Simulation summary

Compound	Case	Functional	Remark	Average interatomic distance in the bonds that stretch [angstrom]	Interatomic force constant along the bond axis, from the Cartesian Hessian [eV/Å²]	d(H···O) [angstrom]
a-SiO₂ with 4.1 surface OH sites per nm²	band of the O-H stretch of hydrogen-bonded OH bonded to Si (the lower in wavenumber of 2 such; one mode per cell) at the reacting site before the step O-H* + O-Si(nPr)Cl2* → (O)2Si(nPr)Cl* + HCl (earlier: Si(nPr)Cl3 binds at O-H and loses Cl as HCl), 1.5 nm² cell	r2SCAN+rVV10	one small patch, and a learned potential made the glass	0.977	41.7	1.69